crystal & space group & system & experimental value & functional & remark & electron effective mass [m_e] \\
\hline
ordered Ge$_{0.5}$Si$_{0.5}$C & R3m, No. 160 & - & - & GGA-PBE & - & 0.30 \\
fluorite cadmium fluoride & - & - & electron mass 0.4 m_e & GGA-PBEsol & - & 0.37 \\
sinoite (disilicon dinitride oxide) & - & pressurized to 8 GPa & - & PBE+D3(BJ) & - & 0.52 \\
zinc germanium nitride (ZnGeN$_2$) & R-3m, No. 166 & - & - & rSCAN & - & 0.35 \\
Ga$_2$AlPAs$_2$ & I-4m2, No. 119 & - & - & PBE+D4 & - & 0.08 \\
MgGeO$_2$ & R-3m, No. 166 & constrained to the MgGeN$_2$ lattice & - & r²SCAN & - & 0.49 \\
calcite-type InBO3 & R-3c & - & - & GLLB-SC & - & 0.46 \\
Mg4TeSe3 & Cm & - & - & vdW-DF-C09 & - & 0.19 \\
rock-salt barium selenide & - & - & - & LDA & - & 0.39 \\
indium aluminum phosphide In$_2$AlP$_3$ & Imm2, No. 44 & - & - & GGA-PBEsol & - & 0.11 \\
lithium azide (LiN$_3$) & R-3m, No. 166 & - & - & r²SCAN & - & 1.60 \\
CdZnTe2 & P-4m2 & - & - & GGA-PBEsol & - & 0.07 \\
cadmium germanium nitride (CdGeN$_2$) & R-3m, No. 166 & - & - & GGA-PBEsol & - & 0.11 \\
ceria (CeO$_2$) & Fm-3m, No. 225 & -0.75% (001) biaxial strain & - & WC & doubtful & 3.20 \\
rock-salt strontium oxide & - & - & electron mass 0.77 m_e (polaron, Hall mobility) & GGA-PBEsol & - & 0.50 \\
ordered Mg$_{0.5}$Zn$_{0.5}$Se & R-3m, No. 166 & - & - & GGA-PBEsol & doubtful: the gap is so narrow that the bands may be inverted & 0.22 \\